[MACE-MPA-0 (machine-learned potential)] tetragonal FeNi3S4 (I-42m): mean atomic volume = 16.0 A^3/atom
[vdW-DF2] monoclinic Zn4SSeTe2 (C2/m): heat of formation = -0.37 eV/atom
[v2-sregTM] WMo2Pt2 (I4mm): electronic density of states near the Fermi level (within about 0.2 eV) = 0.559 states/eV per atom
[DFT (PBEsol)] tetragonal Bi5InSr2 (I4/mmm), on the lattice of Ca2InBi5: bulk modulus = 55 GPa
[r2SCAN+D3(BJ)] trigonal WSSe (P3m1), +1.5% biaxial strain in the (0001) plane, other dimensions held: CBM effective mass = 0.40 m_0
[vdW-DF2] cubic Al2In6O (Fm-3m): lowest optical-branch frequency at the BZ center (negative for an imaginary mode) = -36.27 cm^-1
[HISS] monoclinic Ga2ScY3Se6 (Cm), +0.8% biaxial strain in the (100) plane: mean atomic volume = 24.6 A^3/atom
[HSE06 hybrid DFT] rhombohedral Sn2RbTlO3 (R-3m): E_onset (α = 10 μm⁻¹) = 2.253 eV, 589 nm reflectivity = 24.03 %, refractive index n (λ = 589 nm) = 2.921, Im(ñ) at 589 nm = 0.082, refractive index n (λ = 193 nm) = 1.678, Im(ñ) at 193 nm = 0.853
[HSE06+BSE] C2H3As (Cmc21): ground-state direct-exciton binding energy = 2.210 eV, energy of the first bright exciton = 3.462 eV
[r2SCAN meta-GGA] Na2US3 (C2/m): total magnetic moment per atom = 0.33 Bohr magnetons per atom
[DFT (PBEsol)] Ba4CuPdSi6 (Fmm2): calculated bandgap energy = 0.00 eV
[DFT (PBEsol)] tetragonal Sn3Ta5 (I4/mcm): heat of formation = -0.02 eV/atom
[MVS] monoclinic Ca5P8 (C2/m), -1% biaxial strain in the (001) plane: directional harmonic mean hole mass ⟨1/m_h*⟩⁻¹ = 0.630 m_0
[DFT (PBEsol)] triclinic Pt14NbTi (P-1): lowest optical-branch frequency at the BZ center (negative for an imaginary mode) = 78.72 cm^-1
[MACE-MPA-0 (machine-learned potential)] orthorhombic Ni5Fe (Pmmm): mean atomic volume = 11.1 A^3/atom
[r2SCAN meta-GGA] BeZn3TeS3 (Ima2): heat of formation = -0.83 eV/atom